With r²SCAN+rVV10, we obtain for a surface Al atom (bonded to 11 Al, and to Mo of the adsorbate; 2.3 Å below the adsorbate-free surface's top heavy atom; one of 2 alike) beside the adsorbed product of the step MoO2Cl* → MoO2* + Cl* (earlier: MoO2Cl2 dissociates at its bond to Cl) on bare Al(111) surface (areal coverage of 0.91 per square nanometer) (remark: the product may have lower forms) a lower end of the Al–Al bond-length range of 2.76 Å, a maximum Al–Al bond length of 2.86 Å and an Al–Mo(ads) bond length of 2.66 Å.